Simulation summary

Ti$_{2}$Cu (space group P2$_{1}$/m) | DFT-r2SCAN | D(E) averaged from about 0.2 eV below to about 0.2 eV above E$_{F}$: 1.070 states/eV per atom
Rb$_{2}$LuScS$_{4}$ (space group P-3m1) | DFT-r2SCAN | effective mass of electrons: 0.82 m₀
Li2SnGeSe3S (space group Cm), -1.6% biaxial strain in the (100) plane | DFT-r2SCAN | distance from Ge to its farthest first-shell neighbor: 2.376 Å | strain perpendicular to the (100) plane: 1.596 %
Ca$_{2}$Ir$_{2}$AlSi (space group P4mm) | WC | volume per atom: 20 Å³/atom
BaHSCl (space group P6$_{3}$mc) | DFT (LDA) | calculated energy band gap: 3.4 eV
Ti$_{3}$TeO$_{5}$ (space group P31m) | SCAN+rVV10 | harmonic mean of the directional hole effective masses: 2.089 m₀
Cs$_{2}$RbTlF$_{4}$ (space group P2/m) | HSE12s | Debye temperature Θ$_{D}$ from the average sound velocity: 168.0 K
TiNbMoCo (space group F-43m) | DFT-PBEsol | C$_{44}$: 77.31 GPa | maximum site-projected spin moment: 0.193 Bohr magnetons | Poisson's ratio (Voigt–Reuss–Hill average): 0.306 | polycrystalline longitudinal sound velocity: 6.267 km/s | polycrystalline shear wave velocity: 3.313 km/s | Debye temperature Θ$_{D}$ from the average sound velocity: 452.3 K
L12 MnNi$_{3}$ (space group Pm-3m), -0.8% biaxial strain in the (001) plane | DFT-PBEsol (remark: without LO-TO splitting) | maximum zone-center phonon frequency (no LO-TO splitting): 307 cm^-1
Ca$_{4}$Mg$_{4}$SnGe$_{3}$ (space group I4mm) | DFT-r2SCAN | harmonic mean of the directional hole effective masses: 0.220 m₀ | ω$_{max}$(Γ) of the simulation cell: 306.7 cm^-1 | excess enthalpy over a mechanical mixture of P4/nmm CaMgSn and P4/nmm CaMgGe: 11.59 meV/atom
Ti$_{3}$Pb (space group Cmcm) | DFT-PBEsol | E$_{form}$: -0.1 eV/atom
CrCo$_{3}$Ni (space group Cm) | PET-OMat-S (machine-learned potential) | E$_{form}$: 0.1 eV/atom
WRh$_{3}$ (space group P6$_{3}$/mmc) | DFT-PBEsol | bulk resistivity at room temperature: 19 micro-ohm cm
MgCoGe (space group P4/nmm), +1.5% biaxial strain in the (001) plane | DFT-PBEsol | minimum optical phonon frequency ω$_{min}$ at the Γ point (imaginary modes negative): 140.2 cm^-1
Sr$_{2}$BaPbTe$_{4}$ (space group P2/m) | DFT-PBEsol | volume per atom: 37 Å³/atom
Cd2HgZn3Te6 (space group P3m1) | DFT-PBEsol | bulk modulus B: 45 GPa